Computed values

Formula & Symmetry & Case & Theory & Result \\
\hline
PbAu8O3(SeO3)7 & P1 & - & optB86b-vdW & density 7.39 g/cm³; energy above competing phases 98 meV/atom \\
HfZr$_2$ & P6/mmm, No. 191 & (10$\bar{1}$2) surface plane & DFT (r2SCAN) & surface energy 2.09 J/m2 \\
Cs$_{12}$Ag$_5$BiCuTa$_5$Te$_{20}$Se$_4$ & F222, No. 22 & - & r2SCAN+rVV10 & formation energy -0.77 eV/atom \\
Zr$_{13}$N$_{15}$ & P$\bar{1}$, No. 2 & - & DFT (r2SCAN) & magnetic moment 0.00 μB/atom \\
B2 VRu & Pm-3m & - & DFT (r2SCAN) & largest atomic moment 0.93 μB; magnetisation 0.35 T; size of the spin polarisation at Fermi level 70 %; lead of parallel spins over the best other order 43 meV per magnetic atom \\
Pt$_3$In$_5$ & I4/m, No. 87 & - & DFT (r2SCAN) & shear modulus 35 GPa; Young's modulus 97 GPa \\
AlN & Fm-3m & - & DFT (r2SCAN) & magnetic moment 0.00 μB/atom \\
Ti$_4$VC$_4$N & I4/m, No. 87 & - & DFT (r2SCAN) & largest atomic moment 0.66 μB; magnetisation 0.00 T; size of the spin polarisation at Fermi level 0.00 %; lead of parallel spins over the best other order -24 meV per magnetic atom \\
SmEr$_3$S$_6$ & P2$_1$/m, No. 11 & - & the study of doping limits (r2SCAN, against HSE06's band edges) & n-type doping limit below the conduction-band bottom -0.81 eV; p-type doping limit above the valence-band top -0.13 eV \\
Sr$_4$La$_5$In$_5$Ta$_2$O$_{24}$ & P$\bar{1}$, No. 2 & - & DFT (r2SCAN) & electronic permittivity by r2SCAN 4.31 \\
Ta$_{21}$Se$_5$S$_4$ & P4, No. 75 & - & r2SCAN+rVV10 & density 13.42 g/cm³; energy above competing phases 85 meV/atom; cohesive energy 7.19 eV/atom; states at Fermi level 0.44 per eV per atom \\
Cu$_4$V$_6$WTcO$_{24}$ & P2$_1$/c, No. 14 & - & r2SCAN+U+rVV10 & formation energy -1.87 eV/atom \\